- MnZrO₃ (space group R-3): MS2 highest spin moment of any atom 4.503 μB